crystal & symmetry & system & method & remark & maximum zone-center phonon frequency (no LO-TO splitting) [1/cm] \\
\hline
Mn$_{6}$N & P$\bar{3}$1m, trigonal & -0.8% equibiaxial strain in (0001) & GGA-PBEsol & without LO-TO splitting & 693 \\
Cd$_{2}$HgZnSe$_{3}$S & Pmm2, orthorhombic & +2.4% equibiaxial strain in (001) & PET-MAD-S 1.6 (machine-learned potential) & without LO-TO splitting & 262 \\
BaLaTe$_{2}$ & P4/mmm, tetragonal & - & MACE-MPA-0 (machine-learned potential) & without LO-TO splitting & 139 \\
Bi₂STeSe & #10 & - & DFT-LDA & without LO-TO splitting & 207 \\
AlLa$_{2}$Y & P4mm, tetragonal & - & MACE-MPA-0 (machine-learned potential) & without LO-TO splitting & 212 \\
K2AgIrCl6 & P-3m1 & -0.5% uniaxial strain along [1-100] & r²SCAN & without LO-TO splitting & 319 \\
cubic cesium hafnium bromide & - & I4/m before relaxation & r²SCAN+D3(BJ) & without LO-TO splitting & 203 \\
CaPdF$_{6}$ & Fm$\bar{3}$m, cubic & - & GGA-PBEsol & without LO-TO splitting & 624 \\
La3AlO & Pm-3m & - & GGA-PBEsol & without LO-TO splitting & 374 \\
1T-zirconium ditelluride & P$\bar{3}$m1, trigonal & +3% axial strain along [11$\bar{2}$0] at fixed cross-section & r²SCAN+D3(BJ) & without LO-TO splitting & 210 \\
KMg$_{4}$Sb$_{3}$ & R$\bar{3}$m, rhombohedral & - & r²SCAN & without LO-TO splitting & 311 \\
In$_{2}$AlGaTe$_{4}$ & C2, monoclinic & - & vdW-DF2 & without LO-TO splitting & 283 \\
In$_{5}$P$_{2}$As$_{3}$ & I$\bar{4}$m2, tetragonal & - & r²SCAN & without LO-TO splitting & 319 \\
Sc2O2Se & P-3m1 & - & GGA-PBEsol & without LO-TO splitting & 494 \\
NiPtAl$_{2}$ & P4/mmm, tetragonal & constrained to the RuPtAl$_{2}$ lattice & MACE-MPA-0 (machine-learned potential) & without LO-TO splitting & 291 \\
LaHgSbO & P4/nmm, tetragonal & constrained to the LaHgAsO lattice & HSE & without LO-TO splitting & 384 \\
Nb2TiSiC4 & P3m1 & +4.5% shear strain between [1-100] and [0001] & r²SCAN & without LO-TO splitting & 734 \\
CaLaAg$_{2}$ & Fm$\bar{3}$m, cubic & - & GGA-PBEsol & without LO-TO splitting & 168 \\
WMoRu5Ag & Amm2 & - & GGA-PBEsol & without LO-TO splitting & 251 \\
Pd$_{2}$CuSn & I4/mmm, tetragonal & -3% equibiaxial strain in (010) & r²SCAN & without LO-TO splitting & 198 \\
Pt$_{4}$SSe$_{7}$ & P3m1, trigonal & - & r²SCAN+D3(BJ) & without LO-TO splitting & 316 \\
K$_{3}$TaSeTe$_{3}$ & R3m, rhombohedral & +2.4% axial strain along [1$\bar{1}$00] at fixed cross-section & r²SCAN & without LO-TO splitting & 282 \\
InSn & P6$_{3}$/mmc, hexagonal & - & MACE-MPA-0 (machine-learned potential) & doubtful: it relaxed to a cell whose proportions differ from the given one's by over 8%; without LO-TO splitting & 116 \\
ZrTi$_{4}$MoN$_{6}$ & P3m1, trigonal & - & GGA-PBEsol & without LO-TO splitting & 597 \\